Simulation summary

Task: estimate the ωB97X-D3(BJ) result for gaseous Si(SiH3)Cl2⁻ (singlet, anion of: dichloro(silyl)silicon).
Answer: Si–Si distance 2.370 angstrom, distance from the silicon centre to a ligand chlorine atom 2.204 angstrom, Cl-Si-Cl angle (at the central atom) 99 degrees and Cl-Si-Si angle (at the central atom) 92 degrees

Task: estimate the B3LYP-D4/C-PCM result for the third transition state in the aqueous cleavage of the Si-Si bond of Si(SiH3)(OH)2-SiH3 (a cluster model of silicon) by water (helped by F⁻) (3 further explicit waters, etchant at 1 mol/L, associative path; at this point: 2 H transfers).
Answer: Si(central)–Si(leaving) bond length 4.167 angstrom and abs(ν_imag) 943 1/cm

Q: What does ωB97X-D3(BJ) give for the gas-phase reaction Ru(tmm)(CO)2 + Si(OH)3(Si(OH)3) → Ru(Si(OH)3)2(tmm)(CO)2 (second reactant: a molecular model of an oxygen vacancy, which is an Si-Si bond; surface modeled: silica; tmm: trimethylenemethane)?
A: The Si–Si distance of the broken bond in the product is 2.92 angstrom, the product-state Si–Si bond order from Mayer analysis (bond broken in the reaction) is 0.20, the d(Ru–Si) of the new bond in the product is 2.41 angstrom, the product Mayer bond order for the newly created Ru–Si bond is 0.73 and the Hirshfeld charge on Ru in the product is 0.26 e.

Task: estimate the B3LYP-D4/C-PCM result for the first transition state in the aqueous cleavage of the Si-Si bond of Si(BH3⁻)(SiH3)(OH)-SiH3 (a cluster model of silicon with boron) by water (3 further explicit waters, in pure water, direct path with no adduct; at this point: Si-O forms and Si-Si breaks).
Answer: Si(central)–Si(leaving) bond length 3.300 angstrom, abs(ν_imag) 88 1/cm, Si-O distance (forming bond) 1.820 angstrom and ∠(forming bond, bond to LG) 169 deg

Task: estimate the B3LYP-D4/C-PCM result for the first intermediate in the aqueous cleavage of the Si-Si bond of Si(SiH3)(OH)F-SiH3 (a cluster model of silicon) by F⁻ (3 further explicit waters, etchant at 1 mol/L, associative path; at this point: adduct).
Answer: Si(central)–Si(leaving) bond length 2.358 angstrom

Q: What does B3LYP-D4/C-PCM give for the first transition state in the aqueous cleavage of the Si-Si bond of SiH(OH)-SiH2 in the ring SiH(OH)(SiH2)4 (a cluster model of amorphous silicon) by OH⁻ (3 further explicit waters, etchant at 1 mol/L, direct path with no adduct; at this point: Si-O forms, Si-Si breaks and H transfer)?
A: The Si(central)–Si(leaving) bond length is 2.425 angstrom, the abs(ν_imag) is 112 1/cm, the Si-O distance (forming bond) is 2.244 angstrom and the ∠(forming bond, bond to LG) is 176 deg.

Q: What does B3LYP-D4/C-PCM give for the first transition state in the aqueous cleavage of the Si-Si bond of SiH2-Si on an edge of a ten-atom cage cut from silicon and capped with H, as on a (100) face (a cluster model of silicon) by OH⁻ (3 further explicit waters, etchant at 1 mol/L, associative path; at this point: Si-O forms)?
A: The Si(central)–Si(leaving) bond length is 2.340 angstrom, the abs(ν_imag) is 120 1/cm, the Si-O distance (forming bond) is 2.359 angstrom and the ∠(forming bond, bond to LG) is 87 deg.

Q: What does B3LYP-D4/C-PCM give for the second transition state in the aqueous cleavage of the Si-Si bond of Si(BH3⁻)(SiH3)(OH)-SiH3 (a cluster model of silicon with boron) by HF2⁻ (3 further explicit waters, etchant at 1 mol/L, direct path with no adduct; at this point: 3 H transfers) (remark: continuum solvation is poor at so high a charge)?
A: The Si(central)–Si(leaving) bond length is 4.087 angstrom and the abs(ν_imag) is 1054 1/cm.

Task: estimate the B3LYP-D4/C-PCM result for the first transition state in the aqueous cleavage of the Si-Si bond of SiH(SiH3)2-SiH3 (a cluster model of silicon) by NH2O⁻ (3 further explicit waters, etchant at 1 mol/L, associative path; at this point: Si-O forms).
Answer: Si(central)–Si(leaving) bond length 2.387 angstrom, abs(ν_imag) 67 1/cm, Si-O distance (forming bond) 2.370 angstrom and ∠(forming bond, bond to LG) 178 deg

Q: What does B3LYP-D4/C-PCM give for the intermediate in the aqueous cleavage of the Si-Si bond of SiH(OH)-Si on an edge of a ten-atom cage cut from silicon and capped with H, as on a (100) face (a cluster model of silicon) by water (3 further explicit waters, in pure water, direct path with no adduct; at this point: with the bond broken and a new group on the center)?
A: The Si(central)–Si(leaving) bond length is 4.159 angstrom.

Task: estimate the B3LYP-D4/C-PCM result for the intermediate in the aqueous oxidation of the Si-Si bond of SiH(SiH3)2-SiH3 (a cluster model of silicon) by H2O2 (3 further explicit waters, etchant at 1 mol/L, multistep oxidation; at this point: with the bond whole).
Answer: Si(central)–Si(leaving) bond length 2.363 angstrom

Q: What does B3LYP-D4/C-PCM give for the first intermediate in the aqueous cleavage of the Si-Si bond of Si(SiH3)F2-SiH3 (a cluster model of silicon) by HF2⁻ with NH4⁺ (3 further explicit waters, etchant at 1 mol/L, its parts already together, associative path; at this point: adduct)?
A: The Si(central)–Si(leaving) bond length is 2.353 angstrom.

Task: estimate the ωB97X-D3(BJ) result for the oxidative addition Rh(CH2CHCH2)(CO)2(g) + Si2H6(g) → Rh(CH2CHCH2)(SiH3)2(CO)2(g).
Answer: Si–Si distance of the broken bond in the product 2.93 angstrom, product-state Si–Si bond order from Mayer analysis (bond broken in the reaction) 0.17, Rh-Si distance (shorter new bond in the product) 2.37 Å, Rh-Si Mayer bond order (shorter new bond in the product) 0.78, Rh-Si distance (longer new bond in the product) 2.38 Å and Rh-Si Mayer bond order (longer new bond in the product) 0.77

Q: What does B3LYP-D4/C-PCM give for the first transition state in the aqueous oxidation of the Si-Si bond of Si(SiH3)2(OH)-SiH3 (a cluster model of silicon) by H2O2 (6 further explicit waters, etchant at 1 mol/L, multistep oxidation; at this point: Si-O forms and 2 H transfers)?
A: The Si(central)–Si(leaving) bond length is 2.352 angstrom, the abs(ν_imag) is 506 1/cm, the Si-O distance (forming bond) is 2.646 angstrom and the ∠(forming bond, bond to LG) is 79 deg.

Task: estimate the B3LYP-D4/C-PCM result for the first transition state in the aqueous cleavage of the Si-Si bond of Si(OH)3-SiH3 (a cluster model of silicon) by F⁻ (3 further explicit waters, etchant at 1 mol/L, associative path; at this point: Si-F forms).
Answer: Si(central)–Si(leaving) bond length 2.336 angstrom, abs(ν_imag) 122 1/cm, Si-F distance (forming bond) 2.141 angstrom and ∠(forming bond, bond to LG) 76 deg

Task: estimate the B3LYP-D4/C-PCM result for the second transition state in the aqueous cleavage of the Si-Si bond of Si(OSiH3)(SiH3)2-SiH3 (a cluster model of silicon under its native oxide) by OH⁻ (3 further explicit waters, etchant at 1 mol/L, associative path; at this point: Si-Si breaks).
Answer: Si(central)–Si(leaving) bond length 2.737 angstrom and abs(ν_imag) 105 1/cm